Calculated properties

Calculations on CsLi$_{2}$CuO$_{2}$ (I4/mmm, tetragonal) with MACE-MPA-0 (machine-learned potential) yield an E$_{form}$ of -1.30 eV atom⁻¹. Calculations on TaW2 (Fmmm) with LAK yield a density of electronic states g(E) within roughly 0.2 eV on either side of the Fermi level of 0.455 states/eV per atom and an average electron speed at the Fermi level of 7.162 10⁵ m/s. Calculations on InAlAsBi (P3m1, trigonal) with optB88-vdW (remark: doubtful) yield a second-order elastic constant C$_{44}$ of 17.30 GPa, a ν$_{H}$ of 0.291, a polycrystalline longitudinal elastic wave velocity v$_{l}$ of 3.540 km/s, a polycrystalline transverse sound velocity of 1.923 km/s and a Debye temperature from elastic constants of 201.8 K. Calculations on RuAsP (Pmn21) (-2.25% uniaxial strain along [001], other dimensions held) with DFT (PBE) yield a min. optical phonon freq. at Γ (imag. as negative) of 131.4 cm⁻¹. Calculations on WMo$_{3}$O$_{12}$ (Pm, monoclinic) (biaxial ε$_{∥}$ = +3%, (001) plane) with DFT (PBE) yield a harmonic mean of the directional hole effective masses of 1.981 m_0. Calculations on Li$_{4}$PH (I4$_{1}$/a, tetragonal) with DFT (PBEsol) yield a calculated lowest direct bandgap of 1.588 eV. With PBE+D3(BJ), we obtain for In$_{2}$GeSiO$_{7}$ (Cm, monoclinic) a m$_{e}$* of 0.30 m_0. With DFT (PBE), we obtain for LiSrLaTi$_{3}$O$_{9}$ (P3m1, trigonal) a harmonic mean of the directional hole effective masses of 1.410 m_0. With hybrid DFT (HSE06), we obtain for HfVGeO$_{6}$ (P3m1, trigonal) (pressure: 10 GPa) a magnetic moment per atom of 0.11 μB/atom. Calculations on Ca$_{2}$TiNiO$_{6}$ (P4/mmm, tetragonal) with DFT (PBEsol) yield a density of 4.422 g/cc, a ⟨d$_{NN}$⟩ of 2.009 Å, a lattice parameter a of 5.262 Å, a unit-cell parameter c of 3.834 Å and a mean distance between the nickel site and the 6 closest atoms of 1.851 Å. With MACE-MPA-0+D3(BJ) (machine-learned potential), we obtain for GaAl3O6 (R-3) (R-3 order with 50% unlike pairs) a volume per atom of 8.9 Å³/atom. Calculations on molybdic oxide (MoO$_{3}$) (Cmcm, orthorhombic) (biaxial ε$_{∥}$ = -1.6%, (010) plane) with rev-vdW-DF2 yield a ΔE vs. the undeformed cell of 8.253 meV per atom and a direction-averaged in-plane stress σ$_{ip}$ (positive for tension) of -6.295 GPa.